{"compound": "InGaZnO4 in the amorphous state", "system": "Zn atom (bonded to 4 O; 3.77 Å from the defect) at an O vacancy (charge 0; the missing O was bonded to 1 In and 2 Zn; nearest metals Zn at 1.9 Å, In at 1.9 Å, Zn at 2.3 Å, Ga at 2.8 Å and Ga at 3.0 Å)", "method": "HSE06 on r2SCAN geometries", "remark": "such values missed their lab check; a learned potential made the glass", "nuclear quadrupole coupling constant C_Q of ⁶⁷Zn [MHz]": -16.1}
{"compound": "amorphous gallium zinc oxide with an atomic Ga:Zn ratio of 1:5", "system": "Zn atom (bonded to 3 O; to 4 O without the defect; 2.26 Å from the defect) at an O vacancy (charge +2; the missing O was bonded to 4 Zn; nearest metals Zn at 2.3 Å, Zn at 2.7 Å, Zn at 2.8 Å, Zn at 3.4 Å and Zn at 3.7 Å)", "method": "r2SCAN meta-GGA", "remark": "such values missed their lab check; a learned potential made the glass", "nuclear quadrupole coupling constant C_Q of ⁶⁷Zn [MHz]": 56.2, "quadrupolar asymmetry parameter η_Q": 0.07}
{"compound": "a-InGaZnO (In:Ga:Zn = 1:3:6)", "system": "Zn atom (bonded to 3 O; to 4 O without the defect; 1.62 Å from the defect) at an O vacancy (charge 0; the missing O was bonded to 1 Ga and 3 Zn; nearest metals Ga at 1.6 Å, Zn at 1.6 Å, Zn at 1.9 Å, Zn at 2.5 Å and Zn at 3.3 Å)", "method": "LAK on r2SCAN geometries", "remark": "such values missed their lab check; a learned potential made the glass", "nuclear quadrupole coupling constant C_Q of ⁶⁷Zn [MHz]": 15.1}
{"compound": "a-InGaZnO (In:Ga:Zn = 4:2:3)", "system": "Zn atom (bonded to 5 O; 3.89 Å from the defect) at an O vacancy holding two H (charge 0; as two H on metals; the missing O was bonded to 3 In; nearest metals In at 2.0 Å, In at 2.2 Å, In at 2.3 Å, Ga at 3.0 Å and Zn at 3.1 Å)", "method": "r2SCAN meta-GGA", "remark": "such values missed their lab check; a learned potential made the glass", "nuclear quadrupole coupling constant C_Q of ⁶⁷Zn [MHz]": -14.3, "quadrupolar asymmetry parameter η_Q": 0.16}